Calculated properties

compound	system	functional	remark	result
amorphous InGaZnO4	Ga atom (bonded to 4 O; 3.66 Å from the defect) at an O vacancy with one H 2.4 Å away (charge -1; as H on metal; the missing O was bonded to 3 In and 1 Ga; the metals nearest to the vacant site are Ga at 1.4 Å, In at 1.9 Å, In at 2.1 Å, In at 2.5 Å and Ga at 3.4 Å)	r2SCAN	such values missed their lab check; a learned potential made the glass; it may ionize in a larger cell; metals trap two of the electrons, and in HSE06 such forms are almost never as stable as charge +1	⁷¹Ga C_Q 22.3 MHz; quadrupolar asymmetry parameter η_Q 0.65
amorphous gallium zinc oxide with an atomic Ga:Zn ratio of 5:1	Ga atom (bonded to 4 O; 2.32 Å from the defect) at interstitial H (charge +1; as a hydroxyl; nearest metals Ga at 2.3 Å, Zn at 2.4 Å, Zn at 2.8 Å, Ga at 3.0 Å and Ga at 3.3 Å)	LAK on r²SCAN geometries	such values missed their lab check; a learned potential made the glass	⁷¹Ga C_Q 26.8 MHz
amorphous indium gallium oxide with an atomic In:Ga ratio of 1:1	Ga atom (bonded to 4 O; 3.32 Å from the defect) at interstitial H (charge -1; as H on metal; nearest metals In at 1.8 Å, In at 2.1 Å, In at 3.1 Å, Ga at 3.3 Å and Ga at 3.3 Å)	LAK on r²SCAN geometries	such values missed their lab check; a learned potential made the glass; usually not the lowest form at this charge; includes a lasting rearrangement of the glass	⁷¹Ga C_Q -8.5 MHz
amorphous indium gallium oxide with an atomic In:Ga ratio of 1:2	Ga atom (bonded to 4 O at 1.78 to 1.89 Å), quenched sample no. 8, free of defects	HSE06 on r²SCAN geometries	such values missed their lab check; a learned potential made the glass	⁷¹Ga C_Q -18.0 MHz
amorphous oxide with a metal composition of In:Ga:Zn = 1:4:1	Ga atom (bonded to 4 O; 3.74 Å from the defect) at an O vacancy holding one H (charge +1; as H on metal; the missing O was bonded to 1 In, 1 Ga and 1 Zn; nearest metals Ga at 1.9 Å, In at 2.2 Å, Zn at 2.2 Å, Ga at 3.4 Å and Ga at 3.6 Å)	r2SCAN	such values missed their lab check; a learned potential made the glass	⁷¹Ga C_Q -11.8 MHz; quadrupolar asymmetry parameter η_Q 0.38
amorphous Ga2O3	Ga atom (bonded to 4 O; 3.60 Å from the defect) at an O vacancy (charge 0; the missing O was bonded to 3 Ga; nearest metals Ga at 1.6 Å, Ga at 1.8 Å, Ga at 2.1 Å, Ga at 3.1 Å and Ga at 3.3 Å)	LAK on r²SCAN geometries	such values missed their lab check; a learned potential made the glass	⁷¹Ga C_Q 21.0 MHz
amorphous In-Ga-Zn oxide (In:Ga:Zn = 2:1:3)	Ga atom (bonded to 4 O; 3.78 Å from the defect) at interstitial H (charge +1; as a hydroxyl; nearest metals In at 2.7 Å, In at 2.8 Å, Zn at 2.8 Å, Zn at 2.8 Å and Ga at 3.1 Å)	LAK on r²SCAN geometries	such values missed their lab check; a learned potential made the glass; includes a lasting rearrangement of the glass	⁷¹Ga C_Q 19.1 MHz
amorphous indium gallium oxide with an atomic In:Ga ratio of 2:1	Ga atom (bonded to 5 O at 1.83 to 2.29 Å), quenched sample no. 3, free of defects	r2SCAN	such values missed their lab check; a learned potential made the glass	⁷¹Ga C_Q 27.0 MHz; quadrupolar asymmetry parameter η_Q 0.42